Compound & Symmetry & Theory & Remark & Potential of zero charge (RPBE) [V] & Areal double-layer capacitance Cdl from DFT-RPBE [μF/cm²] \\
\hline
MnPtAl & P63/mmc, #194 & RPBE & on (0001) & -1.24 & 21.6 \\
NaCo12Ni8InGaB6 & F-43m & RPBE & on (111) & -0.57 & 14.3 \\
Au6AlSe2 & C2 & RPBE & on (001) & 0.74 & 13.5 \\
Pt2Bi3Br2 & R-3m, #166 & RPBE & on (0001) & 1.18 & 10.9 \\
ThPd5Cd2 & I4/mmm, #139 & RPBE & on (001) & -0.97 & 23.5 \\
Zn2In2S5 & P-3m1, #164 & RPBE & on (0001) & 1.46 & 10.6 \\